First-principles data

Calculations on Ti2Ag [Cmmm] with v2-sregTM yield a net magnetic moment of 0.52 μB per atom.
Calculations on CaCrIrGe2 [I-4m2] with HSE06 yield a net magnetic moment of 0.61 μB per atom.